[HSE06] α-AlF3, N interstitial (N(i)), Δμi = 0 for all elements, relative to the elemental phases (remark: a lower state may be missing; the guest may have taken a host atom's site; not checked against measurements): formation energy at the VBM for charge state +3 = -1.26 eV, formation energy at the VBM for charge state -3 = 29.96 eV
[r2SCAN+rVV10 with HSE06 band edges] zinc-blende ZnTe, Mo interstitial (Mo(i)), under the most favourable growth conditions for the dopant, Δμ_Mo = 0 eV relative to the elemental phase (remark: a lower state may be missing; an unsure finite-size correction; not checked against measurements): formation energy at the VBM for charge state +3 = 1.90 eV
[r2SCAN with HSE06 band edges] Ta3N5 in Cmcm, Nb on Ta's site, on the 8f site with 6 N neighbours at a mean 2.09 Å, with chemical potentials relative to the elements of -1.68 eV for Nb and -1.68 eV for Ta (remark: not checked against measurements): formation energy at the VBM for charge state +2 = 1.06 eV
[r2SCAN with HSE06 band edges] wurtzite ZnO in P63mc, interstitial Au, in the growth that favours it most, with chemical potentials relative to the elements of 0 eV for Au (remark: a lower state may be missing; not checked against measurements): formation energy at the VBM for charge state +2 = 2.55 eV, formation energy at the VBM for charge state +1 = 1.99 eV, defect formation energy at mid-gap = 3.26 eV
[r2SCAN with HSE06 band edges] monoclinic ScAl7N8 in Cm, Zn interstitial (Zn(i)), alloy with ordered site occupancies, growth conditions best suited to forming the defect, μ_Zn − μ_Zn(elemental) = 0 eV (remark: a lower state may be missing; not converged with the cell's size; not checked against measurements): formation energy at the VBM for charge state -1 = 11.71 eV, formation energy at the VBM for charge state -2 = 16.97 eV
[r2SCAN with HSE06 band edges] anatase TiO2 in I41/amd, Rh on Ti's site, in the growth that favours it most, with chemical potentials relative to the elements of -0.32 eV for Rh and -7.44 eV for Ti (remark: not checked against measurements): formation energy at the VBM for charge state +3 = -1.82 eV, formation energy at the VBM for charge state +2 = -1.34 eV, formation energy at the VBM for charge state +1 = -0.16 eV, formation energy at the VBM for charge state 0 = 1.41 eV, formation energy at the VBM for charge state -1 = 3.50 eV, defect formation energy at mid-gap = 1.41 eV
[r2SCAN with HSE06 band edges] BN in F-43m, interstitial Mg, in the growth that favours it most, with chemical potentials relative to the elements of 0 eV for Mg (remark: a lower state may be missing; not checked against measurements): formation energy at the VBM for charge state +2 = 7.39 eV, formation energy at the VBM for charge state +1 = 11.02 eV, formation energy at the VBM for charge state 0 = 15.44 eV, defect formation energy at mid-gap = 13.18 eV
[HSE06] α-Si3N4 in P31c, interstitial Fe, with the pure elements as reservoirs (remark: a lower state may be missing; a hybrid suits this metal reservoir poorly; not checked against measurements): formation energy at the VBM for charge state -4 = 25.28 eV
[r2SCAN with HSE06 band edges] Aurivillius-phase SrBi2Ta2O9 in Cmc2_1, substitutional K on the Bi site (K(Bi)), at the chemical-potential limit giving the lowest formation energy, Δμ(K) = -2.49 eV, Δμ(Bi) = -1.56 eV (elemental references) (remark: not checked against measurements): formation energy at the VBM for charge state +3 = -0.39 eV, formation energy at the VBM for charge state +2 = 0.31 eV, formation energy at the VBM for charge state +1 = 1.44 eV, formation energy at the VBM for charge state -2 = 4.82 eV, defect formation energy at mid-gap = 1.05 eV
[r2SCAN+rVV10 with HSE06 band edges] zinc-blende InAs in F-43m, Nb on In's site, in the growth that favours it most, with chemical potentials relative to the elements of -1.37 eV for Nb and -0.45 eV for In (remark: not checked against measurements): formation energy at the VBM for charge state +2 = 1.73 eV, formation energy at the VBM for charge state +1 = 1.88 eV, formation energy at the VBM for charge state 0 = 2.29 eV, defect formation energy at mid-gap = 2.10 eV
[r2SCAN+rVV10 with HSE06 band edges] 3R-MoS2 in R3m, interstitial W, in the growth that favours it most, with chemical potentials relative to the elements of 0 eV for W (remark: a lower state may be missing; not checked against measurements): formation energy at the VBM for charge state +2 = 2.62 eV, formation energy at the VBM for charge state +1 = 3.19 eV, formation energy at the VBM for charge state 0 = 4.18 eV, defect formation energy at mid-gap = 3.90 eV
[r2SCAN with HSE06 band edges] 4H-SiC in P6_3mc, substitutional Zn on the C site (Zn(C)), Wyckoff site 2b, coordination number 4 with Si ligands, mean distance 1.88 Å, optimal growth conditions for this dopant, elemental-referenced chemical potentials 0 eV (Zn) and -0.59 eV (C) (remark: an unsure finite-size correction; not checked against measurements): formation energy at the VBM for charge state +4 = 3.15 eV, formation energy at the VBM for charge state +3 = 3.40 eV
[r2SCAN with HSE06 band edges] zinc-blende GaP in F-43m, substitutional Al on the Ga site (Al(Ga)), at the chemical-potential limit giving the lowest formation energy, Δμ(Al) = -0.44 eV, Δμ(Ga) = 0 eV (elemental references) (remark: not checked against measurements): formation energy at the VBM for charge state 0 = 0.02 eV, defect formation energy at mid-gap = 0.02 eV
[r2SCAN+rVV10 with HSE06 band edges] wurtzite CdS, substitutional Cr on the Cd site (Cr(Cd)), at the chemical-potential limit giving the lowest formation energy, Δμ(Cr) = -0.45 eV, Δμ(Cd) = 0 eV (elemental references) (remark: not checked against measurements): formation energy at the VBM for charge state +2 = -0.45 eV, formation energy at the VBM for charge state +1 = -0.06 eV, formation energy at the VBM for charge state 0 = 1.10 eV, formation energy at the VBM for charge state -1 = 3.47 eV, defect formation energy at mid-gap = 1.05 eV
[r2SCAN with HSE06 band edges] monoclinic GaAl7N8 in Cm, substitutional Cd on the Ga site (Cd(Ga)), ordered phase of the alloy, optimal growth conditions for incorporation, chemical potentials of 0 eV (Cd) and -0.27 eV (Ga) relative to their elemental references (remark: not converged with the cell's size; not checked against measurements): formation energy at the VBM for charge state -1 = 5.48 eV, defect formation energy at mid-gap = 2.87 eV
[r2SCAN+rVV10 with HSE06 band edges] cristobalite-like GeSe2 in I-42d, substitutional As on the Ge site (As(Ge)), at the chemical-potential limit giving the lowest formation energy, Δμ(As) = -0.34 eV, Δμ(Ge) = -0.9 eV (elemental references) (remark: not checked against measurements): formation energy at the VBM for charge state +1 = -0.07 eV, formation energy at the VBM for charge state 0 = 0.97 eV, formation energy at the VBM for charge state -1 = 2.11 eV, defect formation energy at mid-gap = 0.92 eV
[r2SCAN with HSE06 band edges] YAl3N4 in Cm, Zn on Y's site, an ordered alloy, in the growth that favours it most, with chemical potentials relative to the elements of 0 eV for Zn and -2.89 eV for Y (remark: the host itself is unstable; the chemical potentials are unsure; not checked against measurements): formation energy at the VBM for charge state +1 = -0.90 eV, formation energy at the VBM for charge state 0 = -0.14 eV, formation energy at the VBM for charge state -1 = 1.25 eV, defect formation energy at mid-gap = -0.61 eV
[r2SCAN with HSE06 band edges] zinc-blende GeSi in F-43m, Pd on Si's site, in the growth that favours it most, with chemical potentials relative to the elements of -1.02 eV for Pd and 0 eV for Si (remark: not checked against measurements): formation energy at the VBM for charge state 0 = 2.19 eV, formation energy at the VBM for charge state -1 = 2.98 eV, formation energy at the VBM for charge state -2 = 4.18 eV, defect formation energy at mid-gap = 2.19 eV
[HSE06] α-Al2O3 in R-3c, P on Al's site, with the pure elements as reservoirs (remark: not checked against measurements): formation energy at the VBM for charge state -4 = 34.33 eV
[r2SCAN+rVV10 with HSE06 band edges] cubic GaSb, substitutional Y on the Ga site (Y(Ga)), at the chemical-potential limit giving the lowest formation energy, Δμ(Y) = -2.82 eV, Δμ(Ga) = -0.42 eV (elemental references) (remark: an unsure finite-size correction; not checked against measurements): formation energy at the VBM for charge state +2 = 2.88 eV, formation energy at the VBM for charge state 0 = 2.30 eV, formation energy at the VBM for charge state -1 = 3.42 eV, formation energy at the VBM for charge state -2 = 4.82 eV, defect formation energy at mid-gap = 2.30 eV
[r2SCAN with HSE06 band edges] ferroelectric LiNbO3 in R3c, Ni on Li's site, in the growth that favours it most, with chemical potentials relative to the elements of 0 eV for Ni and -2.46 eV for Li (remark: not checked against measurements): formation energy at the VBM for charge state +3 = -6.94 eV, formation energy at the VBM for charge state +2 = -5.14 eV, formation energy at the VBM for charge state +1 = -3.35 eV, formation energy at the VBM for charge state 0 = 1.38 eV, formation energy at the VBM for charge state -1 = 5.74 eV, defect formation energy at mid-gap = -0.84 eV
[r2SCAN with HSE06 band edges + a polaron self-interaction correction] rock-salt MgO, substitutional Y on the Mg site (Y(Mg)), at the chemical-potential limit giving the lowest formation energy, Δμ(Y) = -0.77 eV, Δμ(Mg) = 0 eV (elemental references) (remark: not checked against measurements): formation energy at the VBM for charge state 0 = 3.12 eV
[r2SCAN+rVV10 with HSE06 band edges] InSb-I, Ti interstitial (Ti(i)), under the most favourable growth conditions for the dopant, Δμ_Ti = -0.82 eV relative to the elemental phase (remark: an unsure finite-size correction; a lower state may be missing; not checked against measurements): formation energy at the VBM for charge state +3 = 1.39 eV, formation energy at the VBM for charge state +2 = 1.39 eV, formation energy at the VBM for charge state +1 = 1.61 eV, defect formation energy at mid-gap = 1.75 eV
[HSE06] rhombohedral YOF in R-3m, substitutional S on the F site (S(F)), Δμi = 0 for all elements, relative to the elemental phases (remark: an unsure finite-size correction; not checked against measurements): formation energy at the VBM for charge state +5 = -3.59 eV